GaAl2F9 [P4/mmm, no. 123], -1.5% uniaxial strain along [110]
functional: PBEsol
mean lateral strain ε_lat: 0.499 %